Simulation summary

orthorhombic Ag<sub>5</sub>CuSn<sub>2</sub> [Pmm2] ((100) plane strained biaxially by -2%) was studied in PET-OMAD-S (machine-learned potential), where its strain energy equals 5.256 meV/atom and its average in-plane normal stress (+ tensile, − compressive) equals -2.692 GPa. Within PET-OMat-S (machine-learned potential), trigonal Ta<sub>2</sub>NbCo<sub>9</sub> [P-3m1] (uniaxial strain ε = -1.5% along [11-20]) is found to have a strain energy of 2.889 meV/atom and an applied uniaxial stress (σ > 0 for tension) of -5.229 GPa. rhombohedral ordered Sc<sub>0.6</sub>Al<sub>0.4</sub>N [R-3m] ((11-20) plane strained biaxially by +2%) was studied in PBE, where its strain energy equals 11.97 meV/atom and its average in-plane normal stress (+ tensile, − compressive) equals 9.192 GPa. trigonal AlBN<sub>2</sub> [P3m1] ((0001) plane strained biaxially by -3.6%) was studied in WC, where its strain energy equals 40.68 meV/atom and its average in-plane normal stress (+ tensile, − compressive) equals -23.42 GPa. orthorhombic silicon(IV) oxide (SiO<sub>2</sub>) [Cmce] (uniaxial strain ε = +0.5% along [010]) was studied in PBEsol, where its strain energy equals 0.049 meV/atom and its applied uniaxial stress (σ > 0 for tension) equals 0.243 GPa. monoclinic Sc<sub>5</sub>AlN<sub>6</sub> [C2/m] ((001) plane strained biaxially by -0.5%) was studied in PET-OMat-S (machine-learned potential), where its strain energy equals 0.742 meV/atom and its average in-plane normal stress (+ tensile, − compressive) equals -2.132 GPa. Within PW91, trigonal ordered Ge<sub>0.625</sub>Si<sub>0.375</sub> [P3m1] (uniaxial strain ε = +1% along [11-20]) is found to have a strain energy of 0.931 meV/atom and an applied uniaxial stress (σ > 0 for tension) of 1.321 GPa. Within PET-OMat-S (machine-learned potential), orthorhombic Fe<sub>3</sub>Pt<sub>3</sub>Pd<sub>2</sub>Ni<sub>4</sub> [Pmm2] (applied [010]–[100] shear of +1.12%) is found to have a strain energy of 0.581 meV/atom and a shear stress of 1.262 GPa. Mg2CdZn3O6 [Cm] (+1% biaxial strain in the (001) plane, other dimensions held) was studied in PBEsol, where its strain energy equals 1.474 meV/atom and its average in-plane normal stress (+ tensile, − compressive) equals 2.639 GPa. LaLuO3 [P3m1] (-1% biaxial strain in the (0001) plane) was studied in WC, where its strain energy equals 2.627 meV/atom and its average in-plane normal stress (+ tensile, − compressive) equals -2.820 GPa. InBSb2 [P-4m2] (+2% biaxial strain in the (001) plane, other dimensions held) was studied in PET-OMAD-S (machine-learned potential), where its strain energy equals 7.865 meV/atom and its average in-plane normal stress (+ tensile, − compressive) equals 2.412 GPa. hexagonal LiRuN [P6<sub>3</sub>mc] ((0001) plane strained biaxially by +0.8%) was studied in PBE, where its strain energy equals 2.030 meV/atom and its average in-plane normal stress (+ tensile, − compressive) equals 3.298 GPa.